Relaxed structures from a DFT study of these cases:
- an O vacancy with added F near the interface of amorphous La2O3 on amorphous SiO2
- an O vacancy near the interface of amorphous La2O3 on amorphous SiO2

They can include metastable forms and reference structures, such as a clean host or a free molecule. Learned potentials proposed many of the starting structures, and made any amorphous part.

A periodic cell (FLa36O123Si35, charge +1), relaxed in HSE06:
195
Lattice="11 0 0 0 11 0 0 0 26.0342" pbc="T T T"
O 4.534 5.796 -0.001
La 4.909 10.455 0.049
Si 1.346 3.881 0.073
O 5.694 8.121 0.268
O 0.956 8.185 0.311
La 1.332 0.859 0.458
O 7.411 10.812 0.588
O 9.97 0.422 0.84
La 8.712 3.003 0.771
O 2.717 3.356 0.843
O 0.104 3.251 0.898
La 10.316 6.47 0.891
O 3.026 10.463 1.081
La 2.787 7.041 1.371
O 6.054 3.31 1.574
O 8.787 4.974 2.19
O 5.389 10.617 2.438
La 7.254 9.024 2.477
O 0.894 6.15 2.576
O 9.502 8.292 2.575
La 6.478 5.345 2.804
O 8.582 2.051 2.866
O 4.111 5.763 2.942
O 1.299 0.897 2.957
La 10.056 0.072 3.293
La 2.761 3.884 3.282
La 6.33 1.588 3.416
O 2.702 8.308 3.381
La 3.164 10.589 3.428
O 6.376 7.525 4.025
O 4.016 2.261 4.16
La 9.658 3.916 4.177
La 0.183 7.598 4.207
O 7.926 10.281 4.37
O 6.943 4.076 4.561
O 1.026 3.716 4.8
La 3.988 7.168 4.949
O 0.278 9.849 4.947
O 10.162 1.689 5.05
La 1.342 1.57 5.629
O 10.043 5.765 5.629
O 3.577 4.984 5.656
O 6.303 1.425 5.756
O 3.036 10.69 5.933
O 1.776 7.392 6.11
La 7.358 8.54 6.059
La 5.313 3.486 6.172
La 8.45 0.971 6.413
La 1.409 5.144 6.717
O 5.215 8.184 6.862
La 1.322 9.506 7.035
O 1.575 2.769 7.635
O 8.712 3.034 7.609
O 7.341 10.309 7.622
La 4.831 10.628 7.619
La 8.781 5.549 7.741
O 10.534 0.157 7.83
O 8.714 7.85 7.79
O 6.233 4.968 8.018
O 4.999 2.054 8.303
O 10.881 5.123 8.561
O 2.782 10.136 8.655
La 4.892 6.766 8.923
La 10.606 2.596 9.037
O 2.879 5.502 8.965
La 9.222 9.73 9.142
La 7.024 2.952 9.279
La 3.161 3.012 9.367
O 5.064 9.076 9.848
O 8.85 1.399 10.067
O 8.422 4.661 10.12
La 0.968 5.983 10.386
O 10.921 8.367 10.441
O 1.074 3.612 10.674
O 2.671 1.288 10.911
La 2.937 10.011 10.855
O 5.936 6.564 11.154
F 2.992 7.371 11.266
O 8.438 9.806 11.382
O 6.495 2.425 11.58
O 4.13 3.818 11.559
La 6.343 8.83 11.692
La 7.989 5.327 12.146
La 8.496 1.136 12.228
Si 5.345 3.16 12.428
O 4.885 10.568 12.415
La 1.93 2.629 12.56
La 10.241 8.712 12.595
O 10.613 6.216 12.655
La 4.276 6.035 12.836
O 0.005 1.432 12.982
O 1.545 9.68 12.978
O 1.932 5.078 13.136
O 8.821 3.362 13.232
O 5.953 4.427 13.227
O 8.147 7.594 13.329
O 4.575 2.078 13.406
Si 4.732 0.476 13.72
Si 0.558 5.596 13.819
O 5.666 7.661 13.892
O 9.493 10.654 13.951
O 3.314 0.155 14.434
Si 10.588 0.739 14.399
Si 2.032 10.148 14.433
O 6.074 0.331 14.643
O 10.798 4.405 14.631
Si 7.122 7.73 14.592
Si 9.461 3.457 14.702
O 0.937 6.772 14.921
O 0.855 0.029 15.155
O 9.926 1.992 15.252
O 2.504 8.832 15.269
O 3.522 6.304 15.408
O 7.328 9.137 15.378
O 8.32 4.098 15.68
O 7.447 6.57 15.681
Si 2.225 7.321 15.726
Si 6.7 10.515 15.91
O 5.677 4.761 16.193
Si 7.278 5.128 16.371
Si 4.257 5.398 16.608
O 7.818 0.397 16.677
O 5.474 10.231 16.921
O 3.149 4.28 16.975
O 2.1 7.335 17.336
O 0.99 2.876 17.734
O 4.49 6.419 17.836
Si 8.301 1.148 18.022
O 7.642 5.156 17.96
O 9.908 1.33 18.109
O 7.591 2.594 18.182
Si 2.399 3.514 18.189
Si 3.34 7.428 18.395
O 3.918 8.907 18.526
Si 5.197 9.871 18.464
O 3.416 2.352 18.64
Si 10.775 2.537 18.758
O 9.789 3.819 18.918
Si 8.171 3.937 18.891
O 6.526 9.149 19.086
O 4.845 0.218 19.285
O 7.867 0.339 19.336
O 1.982 4.521 19.395
Si 3.777 1.297 19.805
O 2.866 6.927 19.825
Si 7.617 9.918 20.014
O 0.389 2.158 20.215
O 9.06 9.213 20.242
O 2.447 0.526 20.297
O 7.655 4.063 20.417
Si 2.518 5.527 20.536
O 4.411 2.171 21.015
Si 1.117 1.004 21.099
O 3.854 4.825 21.099
O 0.348 8.214 21.196
O 0.057 10.804 21.194
Si 10.271 9.409 21.323
O 6.859 10.163 21.411
O 1.501 5.94 21.735
Si 4.409 3.536 21.872
Si 7.467 3.833 21.997
Si 1.357 7.493 22.239
O 2.882 8.099 22.232
O 5.891 3.871 22.371
O 1.647 1.552 22.53
O 8.022 2.388 22.513
O 8.149 5.024 22.83
O 9.562 9.392 22.763
Si 6.325 10.097 22.896
O 4.772 9.698 23.091
O 3.521 3.33 23.214
Si 3.883 8.381 23.447
O 6.402 0.548 23.606
O 0.846 7.785 23.741
O 7.183 9.027 23.745
Si 2.468 2.19 23.777
O 4.909 7.203 23.826
Si 7.562 1.667 23.9
Si 8.762 8.707 23.955
O 9.001 7.134 24.067
Si 8.303 5.682 24.296
O 8.809 0.889 24.604
O 1.367 2.977 24.692
O 3.373 1.333 24.806
O 3.052 8.697 24.816
O 0.967 10.349 24.761
Si 1.349 8.834 24.934
O 6.973 2.708 24.954
O 6.861 5.966 25.019
O 9.198 4.896 25.335
Si 5.519 6.848 25.312
O 9.193 9.329 25.378
La 4.861 3.523 25.715
Si 8.843 10.843 25.892
O 1.342 5.457 25.951

A periodic cell (FLa36O123Si35, net moment 1 μB), relaxed in HSE06:
195
Lattice="11 0 0 0 11 0 0 0 26.0342" pbc="T T T"
O 4.573 5.752 0.012
Si 1.35 3.863 0.075
La 4.868 10.425 0.103
O 5.701 8.096 0.264
O 0.967 8.146 0.351
La 1.312 0.859 0.477
O 7.391 10.807 0.596
O 9.959 0.387 0.845
La 8.691 2.986 0.783
O 0.094 3.24 0.875
O 2.707 3.323 0.857
La 10.314 6.42 0.94
O 2.987 10.47 1.111
La 2.791 6.947 1.412
O 6.116 3.236 1.544
O 8.77 4.928 2.213
La 7.237 8.932 2.42
O 5.358 10.531 2.45
O 0.887 6.088 2.624
O 9.483 8.189 2.563
O 8.607 2.013 2.848
La 6.458 5.251 2.828
O 1.304 0.945 2.949
O 4.082 5.638 2.955
La 10.056 0.045 3.308
La 2.701 3.747 3.345
La 6.383 1.448 3.439
O 2.767 8.247 3.373
La 3.076 10.55 3.486
O 6.378 7.456 3.988
O 4.173 2.28 4.132
La 0.138 7.532 4.244
La 9.594 3.843 4.251
O 7.899 10.247 4.275
O 7.001 4.014 4.584
O 0.397 9.809 4.847
O 0.996 3.57 4.903
La 3.995 7.085 4.95
O 10.066 1.596 5.078
O 10.088 5.689 5.641
O 3.555 4.89 5.672
O 6.33 1.333 5.788
La 1.181 1.465 5.868
La 7.363 8.603 5.991
O 2.999 10.713 5.96
La 5.308 3.399 6.128
O 1.794 7.318 6.072
La 8.47 0.991 6.579
La 1.387 5.095 6.727
O 5.205 8.176 6.829
La 1.294 9.395 7.039
O 9.062 7.984 7.39
O 8.722 3.136 7.543
La 4.806 10.577 7.64
O 10.565 0.044 7.658
O 7.326 10.246 7.673
O 1.444 2.797 7.775
La 8.795 5.676 7.76
O 6.284 4.999 8.042
O 4.94 2.07 8.267
O 10.881 5.263 8.601
O 2.741 10.087 8.644
La 4.918 6.769 8.916
O 2.893 5.53 8.974
La 9.268 9.634 9.1
La 10.502 2.874 9.226
La 6.99 2.981 9.214
La 3.131 3.032 9.392
O 5.026 9.069 9.822
O 8.805 1.404 9.949
O 8.581 4.458 10.113
La 1.028 6.116 10.399
O 0.12 8.533 10.408
O 1.103 3.732 10.751
La 2.876 10.004 10.849
O 2.646 1.308 10.929
O 5.875 6.517 11.169
F 3.003 7.407 11.34
O 8.478 9.899 11.374
O 6.479 2.439 11.516
O 4.119 3.826 11.577
La 6.397 8.805 11.599
La 8.006 5.396 12.027
La 8.493 1.168 12.143
Si 5.363 3.172 12.409
O 4.919 10.56 12.383
La 1.964 2.662 12.595
O 10.712 6.294 12.646
La 10.23 8.761 12.554
O 10.993 1.488 12.925
La 4.306 6.041 12.871
O 1.535 9.691 13.001
O 8.819 3.426 13.181
O 5.991 4.429 13.205
O 1.979 5.084 13.246
O 8.185 7.605 13.341
O 4.615 2.076 13.389
Si 4.758 0.468 13.682
Si 0.588 5.645 13.847
O 5.696 7.695 13.876
O 9.501 10.701 13.925
Si 10.583 0.802 14.348
O 3.337 0.165 14.404
Si 2.028 10.194 14.436
O 6.083 0.329 14.635
O 10.757 4.482 14.632
Si 7.146 7.752 14.582
Si 9.438 3.511 14.656
O 0.943 6.809 14.972
O 0.87 0.134 15.118
O 9.919 2.049 15.206
O 2.467 8.904 15.332
O 7.361 9.149 15.388
O 3.537 6.386 15.451
O 8.289 4.108 15.659
O 7.444 6.599 15.692
Si 2.222 7.381 15.764
Si 6.707 10.518 15.899
O 5.663 4.799 16.196
Si 7.271 5.15 16.358
Si 4.254 5.445 16.625
O 7.813 0.404 16.685
O 5.477 10.222 16.909
O 3.141 4.324 16.977
O 2.104 7.374 17.379
O 1.001 2.892 17.734
O 4.492 6.433 17.881
Si 8.309 1.156 18.019
O 7.643 5.162 17.951
O 9.918 1.342 18.093
O 7.597 2.599 18.179
Si 2.404 3.544 18.188
Si 3.345 7.45 18.432
Si 5.212 9.887 18.456
O 3.43 2.386 18.633
O 3.935 8.925 18.566
Si 10.781 2.547 18.748
O 9.796 3.828 18.908
Si 8.177 3.945 18.88
O 6.546 9.173 19.076
O 4.862 0.248 19.259
O 7.897 0.355 19.348
O 1.982 4.54 19.403
Si 3.791 1.319 19.787
O 2.867 6.942 19.86
Si 7.625 9.935 20.022
O 0.39 2.159 20.208
O 2.459 0.545 20.273
O 9.062 9.221 20.264
O 7.67 4.062 20.41
Si 2.515 5.536 20.555
O 4.423 2.181 21.005
Si 1.13 1.008 21.087
O 3.847 4.827 21.117
O 0.335 8.206 21.231
O 0.08 10.8 21.183
Si 10.275 9.418 21.343
O 6.844 10.173 21.407
O 1.492 5.934 21.753
Si 4.421 3.538 21.877
Si 7.483 3.819 21.99
Si 1.346 7.484 22.273
O 2.866 8.097 22.257
O 5.906 3.88 22.352
O 1.663 1.547 22.52
O 8.021 2.362 22.494
O 8.182 4.996 22.824
O 9.569 9.427 22.784
Si 6.316 10.088 22.896
O 4.766 9.68 23.088
O 3.544 3.31 23.219
Si 3.874 8.373 23.468
O 6.396 0.538 23.603
O 7.18 9.006 23.719
Si 2.48 2.177 23.78
O 4.887 7.182 23.837
O 0.845 7.761 23.778
Si 7.559 1.655 23.892
Si 8.76 8.701 23.949
O 9.015 7.129 24.012
Si 8.324 5.68 24.282
O 8.796 0.871 24.608
O 1.38 2.976 24.681
O 3.371 1.311 24.808
O 3.052 8.693 24.84
O 0.949 10.316 24.792
O 6.975 2.716 24.922
O 6.88 5.979 24.985
Si 1.347 8.808 24.98
O 9.205 4.904 25.338
Si 5.527 6.822 25.311
O 9.156 9.306 25.389
La 4.864 3.47 25.752
Si 8.823 10.827 25.901
O 1.36 5.439 25.961

A periodic cell (FLa36O123Si35, charge +2, net moment 1 μB), relaxed in HSE06:
195
Lattice="11 0 0 0 11 0 0 0 26.0342" pbc="T T T"
La 4.952 10.52 0.018
O 4.697 5.843 0.231
O 0.969 8.186 0.315
O 5.781 8.198 0.272
La 1.376 0.863 0.401
O 7.457 10.87 0.592
O 2.783 3.331 0.739
O 10.012 0.456 0.847
La 8.779 3.022 0.781
O 0.198 3.328 0.915
La 10.354 6.453 0.863
O 3.053 10.475 1.06
La 2.823 7.159 1.383
O 6.055 3.293 1.526
O 8.787 4.926 2.226
La 7.316 9.04 2.429
O 5.406 10.719 2.407
O 0.98 6.167 2.549
O 9.473 8.137 2.465
La 6.375 5.365 2.707
O 8.605 2.064 2.913
O 1.374 0.977 2.956
La 2.381 4.023 3.082
O 4.002 5.677 3.145
La 10.157 0.145 3.316
La 6.421 1.643 3.337
O 2.855 8.408 3.323
La 3.222 10.623 3.389
O 6.37 7.528 3.915
La 0.018 7.477 4.235
La 9.426 4.001 4.327
O 8.038 10.249 4.343
O 6.83 4.016 4.444
O 3.556 2.676 4.564
O 0.894 4.098 4.901
O 0.15 9.697 4.93
O 10.27 1.751 5.034
La 4.082 7.277 4.958
O 9.398 6.13 5.531
O 6.293 1.414 5.647
La 1.521 1.808 5.568
O 3.018 10.755 5.947
O 1.687 7.418 6.039
La 7.606 8.418 5.984
La 5.261 3.504 6.134
La 8.482 0.964 6.322
O 3.954 5.508 6.478
O 5.432 8.248 6.732
La 1.643 5.248 6.91
La 1.326 9.552 6.924
O 8.775 3.038 7.536
O 7.427 10.331 7.536
La 4.992 10.568 7.534
O 1.71 2.838 7.638
O 10.644 0.229 7.835
La 8.795 5.617 7.868
O 8.731 7.892 8.005
O 6.349 4.916 8.075
O 5.064 2.015 8.257
O 10.963 5.194 8.56
La 4.856 6.636 8.634
O 3.036 9.438 8.581
La 10.665 2.533 8.948
La 7.089 2.919 9.236
O 2.895 5.419 9.153
La 9.273 9.851 9.196
La 3.244 2.912 9.396
O 4.929 9.154 9.671
O 8.912 1.362 10.038
O 8.477 4.62 10.163
La 1.026 5.803 10.509
O 0.155 8.922 10.56
O 1.074 3.525 10.665
O 2.515 1.144 10.775
La 2.534 9.856 10.868
O 5.861 6.58 11.128
F 2.867 7.38 11.438
O 8.332 9.807 11.39
O 6.473 2.35 11.526
O 4.089 3.72 11.568
La 6.229 8.802 11.645
La 8.508 1.146 12.221
La 7.958 5.322 12.156
Si 5.335 3.074 12.404
O 4.669 10.408 12.432
La 1.936 2.528 12.544
O 10.588 6.251 12.643
La 10.193 8.774 12.653
La 4.265 5.982 12.814
O 0.008 1.423 13.04
O 1.851 5.007 13.09
O 1.465 9.694 13.092
O 8.8 3.351 13.229
O 5.941 4.351 13.186
O 4.559 1.971 13.345
O 8.092 7.596 13.282
Si 4.651 0.371 13.708
Si 0.518 5.595 13.81
O 5.63 7.649 13.854
O 9.459 10.675 13.976
O 3.247 0.182 14.501
Si 10.558 0.748 14.458
Si 1.981 10.157 14.537
O 6.023 0.223 14.586
O 10.723 4.449 14.646
Si 7.084 7.715 14.563
Si 9.419 3.462 14.71
O 0.942 6.773 14.886
O 0.793 0.028 15.254
O 9.893 2.01 15.277
O 2.48 8.84 15.344
O 3.502 6.296 15.394
O 7.321 9.099 15.376
O 7.41 6.535 15.63
O 8.258 4.068 15.675
Si 2.208 7.308 15.734
Si 6.672 10.476 15.89
O 5.635 4.744 16.173
Si 7.232 5.112 16.361
O 7.77 0.402 16.639
Si 4.224 5.386 16.601
O 5.462 10.185 16.915
O 3.11 4.275 16.962
O 2.074 7.286 17.343
O 0.968 2.866 17.722
O 4.47 6.403 17.83
O 7.601 5.139 17.948
Si 8.268 1.13 17.998
O 9.876 1.321 18.074
O 7.554 2.57 18.196
Si 2.378 3.499 18.181
Si 3.318 7.408 18.395
O 3.894 8.889 18.523
Si 5.183 9.841 18.462
O 3.409 2.342 18.618
Si 10.744 2.522 18.732
O 9.759 3.804 18.897
Si 8.141 3.923 18.881
O 6.503 9.113 19.101
O 4.841 0.201 19.267
O 7.864 0.287 19.299
O 1.974 4.494 19.403
Si 3.776 1.286 19.779
O 2.85 6.913 19.83
Si 7.613 9.882 20.008
O 0.359 2.135 20.188
O 2.441 0.519 20.267
O 9.055 9.175 20.254
O 7.64 4.068 20.415
Si 2.52 5.506 20.533
O 4.415 2.159 20.993
Si 1.105 0.988 21.06
O 3.874 4.819 21.078
O 0.38 8.197 21.199
O 0.056 10.781 21.168
Si 10.285 9.381 21.314
O 6.867 10.155 21.413
Si 4.419 3.525 21.846
O 1.519 5.914 21.75
Si 7.469 3.834 21.995
Si 1.385 7.471 22.242
O 2.922 8.056 22.266
O 5.892 3.852 22.386
O 1.642 1.541 22.491
O 8.035 2.392 22.509
O 8.144 5.033 22.834
O 9.603 9.367 22.769
Si 6.363 10.064 22.905
O 4.818 9.647 23.145
O 3.521 3.327 23.189
Si 3.908 8.341 23.491
O 6.455 0.513 23.63
Si 2.471 2.175 23.727
O 0.866 7.771 23.744
O 7.223 8.979 23.733
Si 7.6 1.661 23.897
O 4.893 7.141 23.929
Si 8.805 8.698 23.967
O 9.055 7.124 24.126
Si 8.336 5.675 24.3
O 8.867 0.912 24.598
O 1.357 2.961 24.642
O 3.372 1.311 24.754
O 3.062 8.688 24.846
O 0.975 10.338 24.755
Si 1.361 8.824 24.928
O 7.009 2.696 24.958
O 6.905 5.966 25.052
O 9.232 4.864 25.325
Si 5.593 6.876 25.391
O 9.215 9.354 25.384
La 4.915 3.573 25.636
O 1.452 5.472 25.905
Si 8.888 10.874 25.888
Si 1.408 3.896 26.024

A periodic cell (FLa36O123Si35, charge -1), relaxed in HSE06:
195
Lattice="11 0 0 0 11 0 0 0 26.0342" pbc="T T T"
Si 1.365 3.908 0.09
La 4.939 10.442 0.127
O 5.683 8.107 0.273
O 0.994 8.221 0.344
La 1.354 0.893 0.465
O 7.424 10.798 0.603
O 9.991 0.42 0.809
La 8.736 3.045 0.791
O 0.118 3.254 0.876
O 2.722 3.348 0.856
La 10.335 6.517 0.982
O 3.054 10.545 1.096
La 2.831 7.055 1.448
O 6.117 3.321 1.521
O 8.82 4.952 2.246
O 9.444 8.229 2.535
O 5.417 10.638 2.462
La 7.216 9.019 2.608
O 0.891 6.288 2.691
O 8.589 2.031 2.825
La 6.473 5.365 2.795
O 1.285 0.946 2.895
O 4.094 5.669 2.943
La 10.108 0.051 3.26
O 3.127 8.374 3.302
La 6.338 1.636 3.373
La 2.679 3.826 3.371
La 3.14 10.653 3.509
O 4.063 2.242 4.112
O 6.436 7.456 4.08
La 9.514 3.827 4.314
La 10.899 7.522 4.359
O 6.891 4.055 4.495
O 8.013 10.133 4.494
O 0.401 9.802 4.779
O 0.933 3.671 4.905
O 10.1 1.586 5.006
La 4.02 7.131 4.97
O 3.554 4.89 5.639
O 6.463 1.49 5.667
O 9.796 5.755 5.659
La 1.222 1.463 5.847
O 1.75 7.304 5.984
O 2.983 10.715 5.968
La 5.297 3.403 6.156
La 7.53 8.454 6.2
La 8.49 0.846 6.446
La 1.455 5.103 6.75
O 5.234 8.092 6.884
La 1.074 9.333 7.021
O 9.661 8.427 7.225
O 8.778 3.06 7.507
O 10.72 0.436 7.668
O 1.609 2.814 7.696
O 7.322 10.2 7.673
La 4.701 10.386 7.692
La 8.8 5.542 7.858
O 6.251 4.797 8.027
O 4.967 1.923 8.244
O 10.892 5.159 8.579
O 2.631 9.838 8.598
La 4.984 6.699 8.922
La 10.597 2.605 9.039
O 2.89 5.434 8.964
La 7.039 2.785 9.159
La 9.31 9.745 9.209
La 3.213 2.942 9.364
O 4.936 8.986 9.812
O 8.878 1.267 9.955
O 8.521 4.346 10.079
La 1.046 5.872 10.425
O 0.185 8.932 10.508
O 1.114 3.604 10.699
O 2.594 1.199 10.849
La 2.635 9.855 10.815
O 5.809 6.467 11.198
F 2.882 7.299 11.407
O 6.478 2.354 11.493
O 8.417 9.916 11.461
O 4.115 3.753 11.553
La 6.349 8.778 11.56
La 7.979 5.375 11.941
La 8.53 1.167 12.174
Si 5.365 3.104 12.38
O 4.82 10.454 12.412
La 1.993 2.547 12.547
O 10.725 6.261 12.628
La 10.197 8.754 12.587
La 4.298 5.978 12.88
O 0.006 1.47 12.991
O 1.483 9.677 13.087
O 8.822 3.433 13.192
O 5.983 4.356 13.186
O 1.945 4.981 13.24
O 4.598 2.009 13.348
O 8.161 7.551 13.342
Si 4.713 0.403 13.676
Si 0.58 5.609 13.838
O 5.667 7.647 13.892
O 9.487 10.704 13.984
O 3.297 0.18 14.447
Si 10.574 0.798 14.412
Si 2 10.194 14.502
O 6.043 0.29 14.631
Si 7.123 7.718 14.574
Si 9.42 3.522 14.671
O 10.717 4.516 14.685
O 0.966 6.803 14.93
O 0.845 0.126 15.206
O 9.903 2.064 15.239
O 2.469 8.909 15.393
O 7.347 9.125 15.374
O 3.53 6.375 15.456
O 8.258 4.092 15.677
O 7.423 6.595 15.72
Si 2.217 7.371 15.761
Si 6.698 10.495 15.883
O 5.644 4.784 16.206
Si 7.252 5.143 16.368
O 7.803 0.408 16.648
Si 4.243 5.443 16.633
O 5.498 10.201 16.932
O 3.127 4.328 16.995
O 2.084 7.341 17.378
O 0.99 2.895 17.734
O 4.483 6.436 17.886
Si 8.297 1.15 17.987
O 7.616 5.154 17.965
O 9.905 1.34 18.078
O 7.582 2.589 18.184
Si 2.39 3.543 18.198
Si 3.326 7.448 18.424
Si 5.202 9.875 18.473
O 3.416 2.38 18.633
O 3.911 8.926 18.558
Si 10.765 2.543 18.738
O 9.78 3.824 18.899
Si 8.16 3.936 18.883
O 6.513 9.15 19.133
O 4.849 0.242 19.267
O 7.882 0.328 19.299
O 1.969 4.529 19.422
Si 3.789 1.325 19.793
O 2.839 6.95 19.852
Si 7.625 9.934 20.024
O 0.37 2.156 20.197
O 2.459 0.562 20.298
O 9.066 9.221 20.251
O 7.67 4.059 20.418
Si 2.516 5.542 20.555
O 4.438 2.202 20.991
Si 1.119 1.025 21.094
O 3.877 4.855 21.076
O 0.332 8.205 21.231
O 0.086 10.801 21.175
Si 10.276 9.421 21.336
O 6.892 10.235 21.422
O 1.507 5.94 21.766
Si 4.427 3.565 21.857
Si 7.485 3.824 22.002
O 2.869 8.113 22.241
Si 1.353 7.496 22.275
O 5.906 3.895 22.358
O 1.629 1.599 22.519
O 8.017 2.365 22.496
O 8.189 4.992 22.841
O 9.561 9.451 22.767
Si 6.316 10.137 22.894
O 4.768 9.71 23.022
O 3.517 3.367 23.175
Si 3.886 8.411 23.443
O 6.365 0.582 23.614
O 7.177 9.07 23.741
Si 2.465 2.24 23.765
O 4.91 7.229 23.815
O 0.856 7.785 23.777
Si 7.559 1.671 23.905
Si 8.755 8.734 23.942
O 8.981 7.159 23.954
Si 8.32 5.712 24.288
O 8.789 0.857 24.586
O 1.386 3.061 24.669
O 0.975 10.361 24.747
O 3.37 1.379 24.776
O 3.07 8.736 24.812
O 7 2.743 24.933
O 6.866 5.997 24.98
Si 1.367 8.856 24.962
Si 5.515 6.851 25.301
O 9.217 4.979 25.358
O 9.196 9.315 25.374
La 4.859 3.512 25.739
Si 8.845 10.832 25.897
O 1.362 5.486 26.029
O 4.537 5.785 26.004
